Calculated properties

Calculations on Ga4AlBN4Sb2 (Cm) with r²SCAN+SOC yield a theoretical electronic band gap of 0.0 eV.